r²SCAN+rVV10 predicts that a single adatom of Bi at a step of type A (square microfacet) on Ir(111) has a distance to the closest Ir atom at the foot of the step of 2.82 Å, an atoms-in-molecules (Bader) charge at the step foot of 0.62 e and an unsigned Hirshfeld atomic spin moment at the foot of the step of 0.00 Bohr magnetons.